Simulation summary

crystal; space group; case; functional; remark; result
reaction 4 ZrCpCl3(g) + 6 H2(g) + 2 SiH4(g) → ZrSi2(s) + 3 ZrCl4(g) + 10 C2H4(g); -; -; optB88-vdW//rev-vdW-DF2; this method missed its lab check, putting depositions too far uphill; "ΔE_elec of reaction 3.12 eV; reaction Gibbs energy at 200 °C with all gaseous species at partial pressures of 1 bar 2.45 eV; reaction Gibbs energy at 300 °C with all gaseous species at partial pressures of 1 bar 2.08 eV; reaction Gibbs energy at 400 °C with all gaseous species at partial pressures of 1 bar 1.73 eV"
a-GaZnO (Ga:Zn = 2:1); -; Zn atom (bonded to 4 O at 1.91 to 2.18 Å), non-defective cell, melt-quench realization 6; DFT (r2SCAN); "such values missed their lab check; a learned potential made the glass"; "electric quadrupole interaction constant C_Q(⁶⁷Zn) 50.5 MHz; asymmetry parameter of the nuclear quadrupole interaction 0.37"
ABC-type thermal Ir ALD on Ir(100) (A: Ir(acac)(CO)₂, B: O₂, C: H₂); -; doses: 10 Pa for 2 s then 100 Pa for 10 s then 100 Pa for 10 s, with 5 s purges, acac: acetylacetonate; a mean-field microkinetic model on rev-vdW-DF2 (worse than guessing on published processes); "this model missed its lab check; the model has no sink for the precursor's carbon, so any that stays limits growth; the precursor may go on decomposing, so the real window may end far lower; the film may be impure"; ALD window lower temperature limit, 50–400 °C scan 50 °C
amorphous Ga2O3; -; "O atom (bonded to 3 Ga; 3.48 Å from the defect) at interstitial H (charge +1; as a hydroxyl; nearest metals Ga at 2.5 Å, Ga at 2.5 Å, Ga at 2.8 Å, Ga at 2.9 Å and Ga at 3.2 Å)"; HSE06 on r2SCAN geometries; "such values missed their lab check; a learned potential made the glass; includes a lasting rearrangement of the glass"; ¹⁷O quadrupole coupling C_Q (eQV_zz/h) 6.31 MHz
amorphous SiO2 with 4.1 OH per nm²; -; band of the Si-O stretch of OH bonded to Hf and Si (one mode per cell) at the reacting site before the step O-H* + (O)2HfCl2* → (O)3HfCl* + HCl (earlier: HfCl4 binds at O-H and loses Cl as HCl, then the grafted group loses Cl as HCl to another O-H), 1.5 nm² cell; DFT (PBEsol); "not checked against measurements; one small patch, and a learned potential made the glass; rough, from few k-points"; infrared intensity per cell, sum of the two in-plane polarizations 350 km/mol
non-crystalline Al₂O₃; -; one triplet O2 molecule, at the bottleneck in one periodic cell, closest contact 2.14 Å between O of the gas and O of the glass, opening centred 1.27 Å from the nearest atom of the undisturbed structure; transition-state theory on r2SCAN+rVV10; "not checked against measurements; a learned potential made the glass; bonds of the glass change; the search can miss sites where the gas takes an electron or reacts; for the intact gas, which may also react with the glass; the gas only turns or shifts at the saddle; the gas is partly an ion, which semilocal DFT favours; the barrier is only a lower bound for its path; a lower path may be missing; uncertain by an order of magnitude or more; a real film may be far more permeable"; "log₁₀[P/(mol m⁻¹ s⁻¹ Pa⁻¹)] (that cell, dilute gas, 25 °C) -97.1; log₁₀[P/(mol m⁻¹ s⁻¹ Pa⁻¹)] (that cell, dilute gas, 200 °C) -67.0; log₁₀[P/(mol m⁻¹ s⁻¹ Pa⁻¹)] (that cell, dilute gas, 400 °C) -51.7"
clean (2×2) adatom-reconstructed Si(111) surface, with rest atoms, after uptake of 1.3 Cl atoms/nm²; -; lateral cell area of 1.53 nm²; r2SCAN+rVV10; this method missed its lab check on level shifts; change in vacuum level on surface modification, aligned to the potential in the slab interior 0.17 eV
decomposition CH₂NH₂* → CH₂* + NH₂* on θ-CuAl₂(101) with Al/Cu termination; -; -; r2SCAN+rVV10//rev-vdW-DF2; not checked against measurements; reaction energy relative to isolated adsorbed species, without coadsorbate interactions -0.61 eV
Cl solute occupying a host-atom site in the Σ5 (310)/[001] symmetric tilt GB of fcc Cu; -; 0 K tensile test normal to the GB at fixed cross section, one Cl solute per 0.20 nm² of GB, bicrystal model with 40 sites, 3.6 Å smallest width and 12 Å GB spacing, elongation relative to the clean bicrystal, tension positive; RPBE; not fully relaxed; "stress along the loading direction at 12% strain 3.2 GPa; stress along the loading direction at 15% strain 3.7 GPa; stress along the loading direction at 18% strain 3.6 GPa"
oxidation of the Si–Ge bond in SiGe (modeled by the cluster SiH₃-GeH₃) by H₂O₂ combined with HCl in aqueous solution; -; microsolvated by 3 additional waters, 1 M etchant with its components preassociated, oxidation in a single step; PBE0-D3(BJ)/SMD//B3LYP-D4; "this method missed its lab check; the change with temperature is unreliable; ωB97M-V's barriers for Ge and SiGe are far above those from measured etch rates"; log10 of the Eyring rate constant per bond (s⁻¹) at 80 °C and 1 M preassociated etchant -6.6
formation of PtH(SH)Cl₂(CO) from PtCl₂(CO) and H₂S by gas-phase oxidative addition; -; -; r2SCAN-D4//ωB97X-D3(BJ); the same calculation in ωB97M-V missed its lab check on activation energies; ΔH‡(298 K) relative to separated reactants on the singlet surface -37.2 kJ mol⁻¹
tetragonal SrTiO3; I4/mcm; Tc on Ti's site, net spin 0 μB at charge +3 and 1 μB at charge +2; DD-r2SCAN; "depends on the cell's size; may include a distortion of the host itself"; "mass-weighted lattice relaxation ΔQ between the +3 and +2 charge states 1.80 amu^½ Å; max. atomic displacement, +3/+2 0.10 Å"
gas-phase protolysis MoH2(EtCp)2 + HCOOH → MoH2(EtCp)(HCOO) + EtCpH; -; EtCpH: 1-ethylcyclopentadiene; r2SCAN-D4//ωB97X-D3(BJ); the same calculation in ωB97M-V missed its lab check on transition metals' reaction enthalpies; molar reaction enthalpy ΔrH at T = 298 K 136.1 kJ mol⁻¹
amorphous In-Ga oxide (In:Ga = 1:1); -; O atom (bonded to 1 In and 3 Ga at 1.85 to 2.42 Å), defect-free, quenched sample 5; HSE06 on r2SCAN geometries; "such values missed their lab check; a learned potential made the glass"; ¹⁷O quadrupole coupling C_Q (eQV_zz/h) 3.64 MHz
m-HfO₂; -; substitutional C on the O site adjacent to substitutional Sn on the Hf site (C_O–Sn_Hf), on O bonded to 3 Hf at 2.08 Å on average, magnetization 0 μB per cell at charge +2 and 1 μB per cell at charge +1, not the lowest-energy form at charge +2; HISS; "a lower electronic state was found; one charge is never the lowest (negative U); the host also self-traps holes; such values missed their lab check"; emission linewidth at 0 K for hole capture by the +1 charge state 0.56 eV
Si₀.₅Ge₀.₅(100)-2×1 passivated with one chlorine atom per dimer atom; -; one impact of a neutral 50 eV Ar atom, off-normal angle 55°, line of incidence missing Cl at 2.0 Å above the top by 1.64 Å and Cl at 1.9 Å above the top by 1.44 Å, substrate at 0 K, z measured downward from the highest host atom, z < 0 above; r2SCAN molecular dynamics; one trajectory, not a mean; "nearest-neighbor distance dNN of the projectile at 26.8 fs 2.28 Å; nearest-neighbor distance dNN of the projectile at 31.2 fs 2.19 Å; nearest-neighbor distance dNN of the projectile at 38.9 fs 1.70 Å; nearest-neighbor distance dNN of the projectile at 46.4 fs 2.22 Å; nearest-neighbor distance dNN of the projectile at 63.3 fs 2.25 Å; nearest-neighbor distance dNN of the projectile at 81.2 fs 2.02 Å"
bare rutile GeO₂(110) slab; -; etch step F2(g) → F (on 1 Ge) + F (on 1 O) (F2 breaking its F-F bond), periodic slab with a lateral area of 1.07 nm²; r2SCAN+rVV10; sensitive to the slab's thickness; "calculated band gap of the thin slab before the reaction step, including surface states 2.26 eV; calculated bandgap of the thin slab with surface states in the adsorbed-product configuration 2.30 eV"
CO₂* → CO* + O* on Ni/Si-terminated NiSi(111) with 8.6 CO per nm² already adsorbed; -; simulation cell of 1.16 nm² in the surface plane; harmonic transition-state theory on rev-vdW-DF2; "this method missed its lab check on clean surfaces' barriers; any barrier to entering the layer is left out"; log10 of the reactive sticking probability at 300 °C, assuming no blocking by the layer -3.7
gaseous Si(NMe2)2(OiPr); -; name: bis(dimethylamido)(isopropoxo)silicon; binary-encounter-Bethe (BEB) theory on G0W0 levels//ωB97X-D3(BJ); this method missed its lab check; total electron ionization (EI) cross-section maximum 31.3 Å²
CH₃CHCH₃* → CH₃CCH₃* + H* on the Al-terminated Ni₂Al₃(101̄1) surface; -; -; r2SCAN+rVV10//rev-vdW-DF2; the same calculation in rev-vdW-DF2 missed its lab check; activation energy (Ea) relative to the adsorbed reactant state 1.40 eV
ZrN (100) surface, bare before adsorption, with 1.2 × 10¹⁴ O atoms/cm² adsorbed; -; reaction O(g) → O(surface), lateral cell area of 0.84 nm²; r2SCAN+rVV10; "not checked against measurements; a rebuilt layer, which a real surface needn't reach"; average reaction energy from zero to this coverage -6.47 eV
N,N'-dimethylacetamidinate (Me-amd) adlayer on Al/Ru-terminated RuAl(110); -; 1.77 nm² cell, Me-amd: N,N'-dimethylacetamidinate; rev-vdW-DF2; -; "work function for an areal density of 0.6 adsorbates per nm² 4.20 eV; average net Bader charge on each adsorbate at 0.6 nm^-2 -0.36 e; work function for an areal density of 1.1 adsorbates per nm² 3.73 eV; average net Bader charge on each adsorbate at 1.1 nm^-2 -0.41 e; work function for an areal density of 1.7 adsorbates per nm² 3.39 eV; average net Bader charge on each adsorbate at 1.7 nm^-2 -0.44 e"
HCOOH* → CHOH* + O* on Ru(0001) with 1.3 1,5-cyclooctadiene molecules per nm² preadsorbed; -; 1.59 nm² cell, cod: 1,5-cyclooctadiene; rev-vdW-DF2; "this method missed its lab check on clean surfaces' barriers; an adsorbed state may be short-lived"; reverse barrier referenced to the products adsorbed separately 1.12 eV
reaction SiH3CH3* → SiH2CH3* + H* on Si-terminated PtSi(011) (axes b < a < c) precovered with 3.8 CH2CHCH2 per nm²; -; simulation cell of 1.58 nm² in the surface plane; harmonic transition-state theory on RPBE//rev-vdW-DF2; the reactant is unbound in this method, so this means little; "log10 of the forward rate coefficient in s⁻¹ at 200 °C -3.3; log10 of the forward rate coefficient in s⁻¹ at 300 °C -0.8; log10 of the forward rate coefficient in s⁻¹ at 400 °C 1.0"